Computed values

We ran r²SCAN on tetragonal Fe7Ni5 (P4/mmm, No. 123) and found that its formation energy is -0.1 eV/atom.
When tetragonal Fe2Ni3 (I4/mmm, No. 139) (element: N) is calculated with r²SCAN, the average binding energy per N atom in the voids is -0.35 eV, the volume expansion upon N insertion is 25.7 %, the energy above the convex hull of competing phases when fully loaded with nitrogen is 160 meV/atom and the absolute value of the volume change per inserted nitrogen atom is 7.08 Å^3.
When tetragonal Ti10FeSb5 (I422, No. 97) is calculated with PBEsol+DMFT at 600 K with a fixed double counting, paramagnetic, the DMFT gap in the paramagnetic phase is 0.0 eV, the effective mass enhancement from dynamical mean-field theory is 1.40, the DMFT Sommerfeld coefficient C_el/T per formula unit is 47.9 mJ/(mol K²), the maximum DMFT instantaneous local moment √⟨m_z²⟩ is 2.01 Bohr magnetons and the largest long-lived local moment of the paramagnet along a single axis from dynamical mean-field theory is 0.90 Bohr magnetons.
When Mg2ZnP2 (Ibca) is calculated with HSE, the computed smallest direct band-gap energy E_g,dir is 1.91 eV.